DFT results

According to LAK on r2SCAN geometries, a Ga atom (bonded to 5 O; 3.92 Å from the defect) at interstitial H (charge -1; as H on metal; nearest metals Zn at 1.7 Å, Zn at 1.8 Å, In at 3.1 Å, In at 3.4 Å and Zn at 3.7 Å) in amorphous InGaZnO4 with a low mass density of 5.24 g cm⁻³ (remark: such values missed their lab check; a learned potential made the glass; the structure isn't a minimum in HSE06; usually not the lowest form at this charge; includes a lasting rearrangement of the glass) has a quadrupole interaction constant C_Q of the ⁷¹Ga nucleus of -14.6 MHz. According to r²SCAN, a Ga atom (bonded to 4 O; to 5 O without the defect; 3.86 Å from the defect) at interstitial H (charge -1; as H on metal; nearest metals Ga at 1.6 Å, Ga at 2.5 Å, Ga at 2.6 Å, Ga at 2.8 Å and Ga at 3.7 Å) in amorphous Ga2O3 (remark: such values missed their lab check; a learned potential made the glass; usually not the lowest form at this charge; includes a lasting rearrangement of the glass) has a quadrupole interaction constant C_Q of the ⁷¹Ga nucleus of 9.7 MHz and an EFG tensor asymmetry of 0.57.